When La on Hf's site next to interstitial Li in monoclinic HfO2 [P21/c] (charge +2, spin 1, about C1 symmetry, nucleus: La with 7 O at 2.29 to 2.44 Å, part of the defect, 2.38 Å from the atom with the most spin) is calculated with DD-PBE0 on HSE06 geometries (remark: the isotropic part lacks core polarization), the ¹³⁹La isotropic hyperfine coupling constant is 88.1 MHz and the anisotropic ¹³⁹La hyperfine coupling constant b (A∥ = a + 2b) is -16.7 MHz.
We ran RPBE//rev-vdW-DF2 on the reaction Ru(C6H6)(tmm)* → Ru(CH2C(CH)CH2)(C6H6)* + H* on Ru(0001) precovered with 10.1 H per nm² (1.59 nm² cell, tmm: trimethylenemethane) (remark: the search may have missed a lower arrangement of the layer; any barrier to entering the layer is left out) and found that its TS energy vs. gas-phase reactant is 0.83 eV.
We ran r²SCAN ΔSCF on r²SCAN+rVV10 geometries on an N atom (bonded to 2 C and Hf; accepting an H bond from N; one of 3 alike) of intact adsorbed Hf(NMe2)4 on AlN(10-10) fully covered with Al-NH2 and N-H groups (one NH2 per top Al, one H per top N) (coverage 1.08 per nm²) (remark: its lab check passed, but had no case like this) and found that its binding energy Eb of the nitrogen 1s level with respect to the vacuum level of the surface without adsorbates (calibrated to one measured line) is 401.52 eV, its EB(N 1s) − EB(substrate N 1s) is 0.66 eV, its initial-state contribution to the N 1s core-level shift relative to the substrate peak is 0.15 eV and its final-state component of the N 1s CLS (referenced to the substrate line) is 0.51 eV.
We ran DFT (r2SCAN) on N_O defect near the interface between amorphous HfO2 and the amorphous InGaZn4O7 beneath it (2.8 Å into the amorphous HfO2 from interface 2, at a site bonded to 3 Hf + 1 Zn) (remark: one site in one model; shallow levels aren't counted; includes a wider rearrangement of the stack; a more oxidized form may be more stable) and found that its stable charge state q at EF = EV (amorphous InGaZn4O7) is 5 e and its stable charge q with the Fermi energy at the amorphous InGaZn4O7 conduction-band edge is -1 e.